When AlGeTe3 (space group R-3) (carriers: electrons) is calculated with HSE06 with spin-orbit coupling where it matters, at 300 K, the HSE06 electron DOS mass is 1.19 m0.
When tetragonal magnesium mercury tin phosphide (MgHgSn2P4) (space group I-4) is calculated with HSE06 with spin-orbit coupling where it matters, at 300 K, the HSE06 electron DOS mass is 0.10 m0.
We ran HSE06 with spin-orbit coupling where it matters, at 300 K on monoclinic AsMg2P3Si2 (space group C2) and found that its HSE06 electron DOS mass is 0.34 m0.
When tetragonal magnesium zinc sulfide (MgZnS2) (space group I-42d) is calculated with HSE06 with spin-orbit coupling where it matters, at 300 K, the HSE06 electron DOS mass is 0.24 m0.
When Ba6SbP3 (space group I-42d) (carriers: electrons) is calculated with HSE06 with spin-orbit coupling where it matters, at 300 K, the HSE06 electron DOS mass is 0.44 m0.
We ran HSE06 with spin-orbit coupling where it matters, at 300 K on SrGa2As2O7 (space group R32) and found that its HSE06 electron DOS mass is 4.81 m0.
We ran HSE06 with spin-orbit coupling where it matters, at 300 K on cubic indium aluminum phosphide (InAl3P4) (space group P-43m) and found that its HSE06 electron DOS mass is 0.83 m0.
When monoclinic AsIn3P2 (space group Cc) is calculated with HSE06 with spin-orbit coupling where it matters, at 300 K, the HSE06 electron DOS mass is 0.07 m0.
When CdGa2O4 (space group Pnma) is calculated with HSE06 with spin-orbit coupling where it matters, at 300 K, the HSE06 electron DOS mass is 0.23 m0.
When tetragonal Ge5SeTe4 (space group I4/mmm) is calculated with HSE06 with spin-orbit coupling where it matters, at 300 K, the HSE06 electron DOS mass is 0.48 m0.
We ran HSE06 with spin-orbit coupling where it matters, at 300 K on monoclinic Ga4O8Si (space group C2/m) and found that its HSE06 electron DOS mass is 0.33 m0.
We ran HSE06 with spin-orbit coupling where it matters, at 300 K on tetragonal Cd2SeTe (space group P-4m2) and found that its HSE06 electron DOS mass is 0.10 m0.
When rhombohedral GaPSZn (space group R3m) is calculated with HSE06 with spin-orbit coupling where it matters, at 300 K, the HSE06 electron DOS mass is 0.81 m0.
When rhombohedral GeSi7 (space group R3m) is calculated with HSE06 with spin-orbit coupling where it matters, at 300 K, the HSE06 electron DOS mass is 1.10 m0.
When rhombohedral S3SeZn4 (space group R3m) is calculated with HSE06 with spin-orbit coupling where it matters, at 300 K, the HSE06 electron DOS mass is 0.19 m0.
When InGa2N3 (space group Cm) is calculated with HSE06 with spin-orbit coupling where it matters, at 300 K, the HSE06 electron DOS mass is 0.16 m0.
When monoclinic GeS3Sr (space group P21/c) is calculated with HSE06 with spin-orbit coupling where it matters, at 300 K, the HSE06 electron DOS mass is 1.73 m0.